When the etch step F2(g) → F (on a further Si) + F (on a further Si and its neighbour Si), with the surface's Si-Si parted (the first reaction of F2 near the C-Si dimer bond of (*Si)2(*SiF)CF; C in place of the reacting Si atom) on Si(100)-2×1 with the dangling bond of every dimer atom saturated by one F (cell area 1.18 nm²) is calculated with rev-vdW-DF2//r²SCAN+rVV10 (remark: not checked against measurements), the E$_{ads}$ of the reactant (negative if bound) is -0.17 eV and the E(product) − E(separated reactants) is -5.81 eV. When the reaction (O)2HfCl2* + H2O → (O)2HfCl(OH)* + HCl (co-reactant's ligand exchange; following O-H* + HfCl4 → O-HfCl3* + HCl and then O-H* + O-HfCl3* → (O)2HfCl2* + HCl; the grafted Hf is bonded to two O and one OH of the surface) on non-crystalline SiO$_2$ with 4.1 surface OH per nm² (1.45 nm² supercell) is calculated with RPBE//r²SCAN+rVV10 (remark: not checked against measurements; one patch of a glass that a learned potential made), the reactant adsorption energy (negative if bound) is -0.92 eV, the reaction energy from separated reactants to separated products is 0.25 eV, the reaction energy from separated reactants to separated products, best site found is 0.26 eV, the energy change from separated reactants to products still adsorbed on the surface is 0.18 eV and the desorption energy of the gaseous product is 0.07 eV.